DFT results

At the rev-vdW-DF2 level, Lu substituting for In in rock-salt InSe (Fm-3m) (1 in 16) (remark: doubtful: it includes the strain energy of another functional's geometry) shows a substitution energy of -2.7 eV.
At the MACE-MPA-0 (machine-learned potential) level, MoNi2 (I4/mmm) shows a K_0 of 192 GPa.
According to GGA-PBEsol, YbVO3 (Pnma) (remark: doubtful) has a magnetic moment per atom of 0.2 μB/atom.
At the SCAN+rVV10 level, Pb substituting for In (5-fold site) in BaIrPdIn2 (Cmme) (1 in 12) shows a near-Fermi-level density of states (DOS, window half-width ≈ 0.4 eV) of 0.537 states/eV per atom.
At the GGA-PBEsol level, the (100) surface of MgAuZn2 (I-4m2) (6.1 Å film) shows a calculated E_g of 0.0 eV.
According to GGA-PBEsol, Pd5AuIn6(001) (P2/m) (film 20.9 angstroms in thickness) has a mean nearest-neighbour distance of 2.780 Å, a vertical distance between the film's topmost and bottommost nuclei of 19.02 Å and a minimum interatomic distance of 2.701 Å.
At the DFT-LDA level, Sn substituting for Ge in Cu2Sb-type MnAlGe (P4/nmm) (12.5% Sn) shows a near-Fermi-level density of states (DOS, window half-width ≈ 0.4 eV) of 0.586 states/eV per atom, a degree of spin polarisation around E_F of -23.89 %, a total magnetization of the cell of 15.66 Bohr magnetons and a highest spin moment of any atom of 2.202 Bohr magnetons.
At the GGA-PBEsol level, V3Fe2(110) (P4/mmm) (film 8.1 angstroms in thickness) shows a surface energy per unit area of 2.7 J/m^2.
According to PET-MAD-S 1.6 (machine-learned potential), the (100) surface of Ta3Ge2 (P4/mbm) (6.8 Å film) has a surface energy per unit area of 2.4 J/m^2.
According to GGA-PBEsol, the (100) surface of Be4B (P4/nmm) (8.3 Å film) has a surface energy per unit area of 2.2 J/m^2.
According to r²SCAN, Fe5AgGe2 (P-4m2) (middle pair) (remark: doubtful) has an E_int of the pair (< 0 for attraction) of -0.047 eV.
At the r²SCAN level, P_Si in GeSiC3 (R-3m) (on 1 of 8 sublattice sites) shows a substitution energy of 1.5 eV.
According to HSE, P_C in Mg2Ti4CN (P-3m1) (on 1 of 4 sublattice sites) has a near-Fermi-level density of states (DOS, window half-width ≈ 0.4 eV) of 0.435 states/eV per atom.
According to r²SCAN, MnPtSe2S2 (P2/m) (remark: not the ground state; doubtful: it includes the strain energy of another functional's geometry) has a ΔE_mix vs. P2/m MnPtSe4 and P2/m MnPtS4 of 4.979 meV/atom.
At the HISS level, La2NiTiO6(11-20) (R-3) (film 8.3 angstroms in thickness) (remark: not the ground state) shows a calculated E_g of 4.7 eV.
At the r2SCAN+SOC level, La2Sb(100) (P4/nmm) (film 9.2 angstroms in thickness) shows a near-Fermi-level density of states (DOS, window half-width ≈ 0.2 eV) of 1.274 states/eV per atom.